Cs₂BeTe₂ [Ibam] by r2SCAN+rVV10 => net magnetization 0.00 μ_B/atom
CrIrO₄ [Cmmm] by r²SCAN (remark: the magnetic order is undecided) => net magnetization 0.23 μ_B/atom
V₃WAl₂C₂ [P3m1] by r²SCAN => net magnetization 0.00 μ_B/atom
Y₃C [Immm] by rev-vdW-DF2 => net magnetization 0.00 μ_B/atom
RbYS₂ [R-3m] by r²SCAN => net magnetization 0.00 μ_B/atom
ScPdP [Pnma] by r²SCAN => net magnetization 0.00 μ_B/atom
Li₂SrSnO₄ [I-42m] by r²SCAN => net magnetization 0.00 μ_B/atom
langasite-type Ba₃Ga₃TaSi₂O₁₄ by HSE => net magnetization 0.00 μ_B/atom
Zr₂TcIn [P4/mmm] by r²SCAN => net magnetization 0.00 μ_B/atom
Al₂O₃ [Pbcn] by r²SCAN => net magnetization 0.00 μ_B/atom
Pd₁₅InBi₄ [P4/mmm] by r²SCAN => net magnetization 0.00 μ_B/atom
Ta₂PdS₆ [C2/m] by r2SCAN+rVV10 => net magnetization 0.00 μ_B/atom